compound, space group, system, method, remark, result
LiVO2(TeO3), "P2_12_12_1, #19", "H at an interstitial site, Δμ at the growth limit of lowest defect ΔH_f", r2SCAN with HSE06 band edges, -, formation energy ΔE_f with the Fermi level at the center of the bandgap 0.32 eV
zirconium niobium carbide (Zr3NbC4), "R-3m, #166", "(01-12) slab, half a plane of Zr termination above 2 C", r²SCAN, -, outward displacement of the outermost Zr atoms relative to the slab centre -0.12 Å
ordered Hf0.5Zr0.5O2, "Pc, #7", "Ta-vacancy pair (Ta(Hf)–V(Hf)), ordered arrangement of the alloy atoms", HSE06, the host may rearrange around Ta_Hf–v_Hf(+1); the host may rearrange around Ta_Hf–v_Hf(0), (0/+) CTL above the VBM 1.47 eV; (0/+) CTL below the CBM 4.11 eV
KZr(HPO4)(PO4), "P2/c, #13", electron trapped by its own lattice distortion, r²SCAN, -, E_ST 0.86 eV; energy level below the conduction band minimum 2.12 eV; lattice distortion energy 1.26 eV; migration barrier 0.22 eV
(101) BaP4Te2 surface, "Pnma, #62", "half a plane of Te termination above Ba, from the bulk band edges", r2SCAN+rVV10, -, ionization potential 4.54 eV
SrCa3Ge2, Pmc21, "Li on Ca's site, site 2b at 0.5 0.18 0.67", HSE06, -, (−/0) CTL above the VBM 0.01 eV; (−/0) CTL below the CBM 0.81 eV
CdAl4Sb4S, R3m, "Al vacancy, site 3a at 0 0 0.79", r2SCAN+rVV10 with HSE06 band edges, -, "zero-phonon transition energy for electron capture by the q = -1 defect 0.74 eV; d_FC (electron capture, initial charge state -1) 0.23 eV; average vibrational quantum for electron capture by a centre of charge -1 24 meV; lower bound on the HR factor for electron capture at charge -1 9.6; classical ΔE_b for nonradiative electron capture at charge -1 0.28 eV; luminescence band maximum for radiative capture of an electron by the defect with charge -1 0.51 eV"
MgHg2S3, Imm2, "Hg on S's site, site 4d at 0 0.16 0.25, in the growth that favours it most", r2SCAN+rVV10 with HSE06 band edges, "From another starting structure this defect rearranged the whole cell, so a lower form exists, its energies are upper limits, and its levels may be wrong", "E_f(q = +2, E_F = E_VBM) -0.69 eV; E_f(q = 0, E_F = E_VBM) 2.09 eV; E_f(q = -1, E_F = E_VBM) 4.18 eV; E_f(q = -2, E_F = E_VBM) 5.95 eV"
TiGe2O6, "C2/c, #15", electron trapped by its own lattice distortion, r²SCAN, -, E_ST 0.65 eV; energy level below the conduction band minimum 1.61 eV; lattice distortion energy 0.96 eV; migration barrier 0.21 eV
ordered Mg0.5Zn0.5O, "Pmc2_1, #26", Zn-site Li, HSE06, further charges may be stable, (0/+) CTL above the VBM 0.31 eV; (0/+) CTL below the CBM 3.55 eV; (−/0) CTL above the VBM 0.73 eV; (−/0) CTL below the CBM 3.12 eV
(111) ordered Sr0.25Ca0.75F2 surface, "Pm-3m, #221", 4 F termination above SrCa3, r²SCAN, -, E − E_VBM of occupied surface states 0.19 eV; onset of empty surface states below the bulk CB edge 0.18 eV; direction-averaged surface stress (tensile positive) 1.6 N/m
A15 Mo3Ga, -, "neutral Mo monovacancy, molybdenum-rich environment", r²SCAN, -, defect formation energy without geometry optimisation 3.31 eV; change in net magnetic moment 0.0 Bohr magnetons
strontium calcium bismuth nitride (SrCa2BiN), "P4/mmm, #123", "Bi monovacancy, Δμ at the growth limit of lowest defect ΔH_f", r2SCAN+rVV10 with HSE06 band edges, further charges may be stable, formation energy ΔE_f with the Fermi level at the center of the bandgap 0.52 eV
La6IrO12, R-3, "(10-11) surface, ending in O over LaO, from the bulk band edges", r²SCAN, -, ionization potential 5.05 eV
LaSb5O12, R-3m, "F on O's site, site 18h at 0.12 0.88 0.13, in the growth that favours it most", r2SCAN with HSE06 band edges, -, "E_f(q = +1, E_F = E_VBM) -1.69 eV; E_f(q = 0, E_F = E_VBM) 2.15 eV; E_f(q = -1, E_F = E_VBM) 5.41 eV"
Ca-Au compound Ca5Au2, "C2/c, #15", "neutral Au monovacancy, gold-rich environment", r²SCAN, -, formation enthalpy 2.20 eV
BaCa2MgSi2O8, "P-3, #147", "Mg-site Al, Δμ at the growth limit of lowest defect ΔH_f", r2SCAN with HSE06 band edges, -, "E_f(q = +1, E_F = E_VBM) -3.49 eV"
strontium zirconium titanium oxide (Sr4ZrTi3O12), "P4/mmm, #123", "(001) slab, ZrO2 termination above SrO and, on the other side, SrO termination above TiO2, SrO, TiO2, SrO and TiO2", r²SCAN, -, averaged surface energy E_surf 1.09 J m-2; E − E_VBM of occupied surface states 0.66 eV; onset of empty surface states below the bulk CB edge 0.25 eV; isotropic part of the mean tensile surface stress 1.5 N/m
(201) Pr3SbO7 surface, "Cmcm, #63", "O (out of PrO2) termination above O (out of PrO2), PrSbO (out of PrSbO2) and PrO2, from the bulk band edges", HSE06, 4f levels left out, E_vac − E_CBM 3.00 eV
Ca3Al3NbSi2O14, "P321, #150", Ca-site Li, HSE06, -, (−/0) CTL above the VBM 1.05 eV; (−/0) CTL below the CBM 4.55 eV
magnesium nickel oxide (MgNiO3), "Pnma, #62", "(010) slab, O termination above Ni, from the bulk band edges", r2SCAN+U, -, E_vac − E_CBM 7.15 eV
orthorhombic distrontium silicide, "Pnma, #62", "Sr interstitial, Δμ at the growth limit of lowest defect ΔH_f", r2SCAN with HSE06 band edges, -, formation energy ΔE_f with the Fermi level at the center of the bandgap 1.89 eV
WMo3S8, P-6m2, "Mo vacancy, site 2h at 1/3 2/3 0.25", r2SCAN+rVV10 with HSE06 band edges, -, (−/0) CTL above the VBM 0.45 eV; (−/0) CTL below the CBM 0.95 eV; (2−/−) CTL above the VBM 0.55 eV; (2−/−) CTL below the CBM 0.86 eV
InGaZnO4, P2/m, "W on In's site next to interstitial H, an ordered alloy", HSE06, -, association energy for Fermi energy at the conduction band edge (isolated defects minus complex) -0.19 eV; association energy for neutral pair from neutral constituents (isolated defects minus complex) -0.19 eV